First-principles data

- tetragonal Hf6Sc2Ba9O23F2 in I4/mmm, no. 139: r²SCAN D_calc 7.32 g/cc, energy relative to competing phases 19 meV/atom, cohesive energy Ec 6.77 eV/atom
- tetragonal CaLi2K4SiAs4 in I-42m, no. 121: r²SCAN D_calc 2.83 g/cc, energy relative to competing phases 36 meV/atom, cohesive energy Ec 2.80 eV/atom
- Cr4Nb9S16 in C2: r²SCAN D_calc 5.18 g/cc, energy relative to competing phases 63 meV/atom, cohesive energy Ec 5.27 eV/atom
- tetragonal Sn4Ba5O13 in I4/mmm, no. 139: r²SCAN D_calc 6.97 g/cc, energy relative to competing phases 0 meV/atom, cohesive energy Ec 5.25 eV/atom
- rhombohedral TaSc4RbB8O2 in R-3m, no. 166: r²SCAN+rVV10 D_calc 5.42 g/cc, energy relative to competing phases 76 meV/atom, cohesive energy Ec 6.54 eV/atom, N(EF) 0.16 per eV per atom
- HgW2Se2S2 in P-3m1: r²SCAN D_calc 8.70 g/cc, energy relative to competing phases 21 meV/atom, cohesive energy Ec 4.54 eV/atom
- CsAsSe6 in Pmn21: r²SCAN+rVV10 D_calc 4.22 g/cc, energy relative to competing phases 75 meV/atom, cohesive energy Ec 2.82 eV/atom
- tetragonal WMn2O6 in P42/mnm, no. 136: r²SCAN+U D_calc 6.65 g/cc, energy relative to competing phases 29 meV/atom
- In3Zr6N4 in P63/mmc: r²SCAN D_calc 7.42 g/cc, energy relative to competing phases 69 meV/atom, cohesive energy Ec 5.96 eV/atom, N(EF) 0.56 per eV per atom
- tetragonal AgKSe in P4/nmm, no. 129: r²SCAN+rVV10 D_calc 4.93 g/cc, energy relative to competing phases 8 meV/atom, cohesive energy Ec 3.06 eV/atom [measured: density 4.84 g/cm³ (PbFCl type, X-ray density, X-ray diffraction)]
- α-titanium nitride iodide in Pmmn, no. 59: rev-vdW-DF2 D_calc 5.01 g/cc, energy relative to competing phases 30 meV/atom
- triclinic Fe11TiP8O32 in P-1, no. 2: r²SCAN+U D_calc 3.87 g/cc, energy relative to competing phases 21 meV/atom
- Sr6CaMg4O5N4 in R-3m: r²SCAN D_calc 4.30 g/cc, cohesive energy Ec 4.60 eV/atom
- cubic Zn2NiTi in Fm-3m, no. 225: r²SCAN D_calc 7.51 g/cc, energy relative to competing phases 95 meV/atom, cohesive energy Ec 3.31 eV/atom, N(EF) 0.49 per eV per atom
- tetragonal Sr4CuAs3O12 in I-42d, no. 122: r²SCAN D_calc 4.45 g/cc, energy relative to competing phases 61 meV/atom, cohesive energy Ec 4.93 eV/atom
- orthorhombic nickel monoboride in Pnma, no. 62: r²SCAN D_calc 7.28 g/cc, energy relative to competing phases 10 meV/atom, cohesive energy Ec 5.66 eV/atom, N(EF) 0.36 per eV per atom [measured: NiB (CrB type, Cmcm): density 7.13 g/cm³]
- tetragonal potassium aluminate in I-42d, no. 122: r²SCAN D_calc 2.84 g/cc, cohesive energy Ec 5.34 eV/atom
- rhombohedral Pt2PdNi2 in R-3m, no. 166: r²SCAN D_calc 14.82 g/cc, cohesive energy Ec 5.02 eV/atom, N(EF) 0.422 per eV per atom
- triclinic Li29Zn2O(CN2)15(NH2) in P1, no. 1: r²SCAN D_calc 1.70 g/cc, energy relative to competing phases 35 meV/atom, cohesive energy Ec 4.70 eV/atom
- Rb2Mg7Mo12O32 in P-3m1: r²SCAN D_calc 5.19 g/cc, energy relative to competing phases 45 meV/atom, cohesive energy Ec 5.59 eV/atom
- orthorhombic WNbTe4 in Pmn21, no. 31: r²SCAN+rVV10 D_calc 8.34 g/cc, energy relative to competing phases 17 meV/atom, cohesive energy Ec 4.51 eV/atom, N(EF) 0.37 per eV per atom
- triclinic VIn16GdAs6Se36 in P1, no. 1: r²SCAN+rVV10 D_calc 5.44 g/cc, energy relative to competing phases 48 meV/atom, cohesive energy Ec 3.36 eV/atom
- orthorhombic ZnK2O2 in Ibam, no. 72: r²SCAN D_calc 3.49 g/cc, energy relative to competing phases -18 meV/atom, cohesive energy Ec 3.25 eV/atom [measured: density 3.36 g/cm³ (orthorhombic)]
- monoclinic Bi2Ca2O7 in C2/c, no. 15: r²SCAN D_calc 6.54 g/cc, energy relative to competing phases -23 meV/atom, cohesive energy Ec 4.47 eV/atom
- cubic Ag6Ba12Na in Im-3, no. 204: r²SCAN D_calc 4.33 g/cc, energy relative to competing phases 4 meV/atom, cohesive energy Ec 2.42 eV/atom, N(EF) 0.90 per eV per atom
- monoclinic Hf6CuBi6S19Cl5 in P21/m, no. 11: r²SCAN+rVV10 D_calc 5.97 g/cc, energy relative to competing phases 51 meV/atom, cohesive energy Ec 4.57 eV/atom
- tetragonal CdPt in P4/mmm, no. 123: r²SCAN D_calc 15.00 g/cc, energy relative to competing phases -56 meV/atom, cohesive energy Ec 3.78 eV/atom, N(EF) 0.26 per eV per atom
- trigonal Ta3Co2NiTe6 in P31m, no. 157: r²SCAN+rVV10 D_calc 8.65 g/cc, energy relative to competing phases 24 meV/atom, cohesive energy Ec 4.95 eV/atom, N(EF) 0.59 per eV per atom
- Sc7Ta8N16 in R-3m: r²SCAN D_calc 9.96 g/cc, energy relative to competing phases 59 meV/atom, cohesive energy Ec 7.18 eV/atom, N(EF) 0.16 per eV per atom
- tetragonal Pd2Ba3O4Br2 in I4/mmm, no. 139: r²SCAN+rVV10 D_calc 6.55 g/cc, energy relative to competing phases 38 meV/atom, cohesive energy Ec 4.75 eV/atom, N(EF) 0.18 per eV per atom
- rhombohedral Pd12CdCu3S7 in R3m, no. 160: r²SCAN D_calc 8.31 g/cc, energy relative to competing phases 31 meV/atom, cohesive energy Ec 3.93 eV/atom, N(EF) 0.39 per eV per atom
- orthorhombic PtPa in Cmcm, no. 63: r²SCAN D_calc 15.78 g/cc, energy relative to competing phases 27 meV/atom, cohesive energy Ec 6.98 eV/atom, N(EF) 1.39 per eV per atom